Crystal & System & Functional & Remark & Result \\
\hline
amorphous phase of InGaZnO₄ (270 K/ps quench) & Zn atom (bonded to 4 O; 3.92 Å from the defect) at an O vacancy (charge +2; the missing O was bonded to 1 In and 2 Ga; nearest metals Ga at 2.1 Å, In at 2.2 Å, Ga at 2.4 Å, Zn at 3.0 Å and Ga at 3.0 Å) & LAK on r2SCAN geometries & such values missed their lab check; a learned potential made the glass; includes a lasting rearrangement of the glass; the sign means little, as η is near 1 & quadrupole coupling C_Q of ⁶⁷Zn -22.9 MHz \\
α-cristobalite SiO₂(101) with 4.9 single Si-OH groups per nm² & reaction Hf-O-H* + Sn(NMe2)4 → Hf-O-Sn(NMe2)3* + HNMe2 (next cycle's ligand exchange; following O-H* + HfCl4 → O-HfCl3* + HCl and then O-HfCl3* + H2O → O-HfCl2(OH)* + HCl and then O-HfCl2(OH)* + H2O → O-HfCl(OH)2* + HCl and then O-HfCl(OH)2* + H2O → O-Hf(OH)3* + HCl; the grafted Hf is bonded to one O and one OH of the surface), 1.63 nm² cell & RPBE//r2SCAN+rVV10 & not checked against measurements & adsorption energy before reaction (negative if bound) 0.07 eV; reaction energy (from the separated reactants to the separated products) 0.01 eV; reaction energy (from the separated reactants to the separated products, at the best site found) -0.52 eV; reaction energy (from the separated reactants to the adsorbed products, before desorption) -0.25 eV; desorption energy of the gaseous product 0.26 eV \\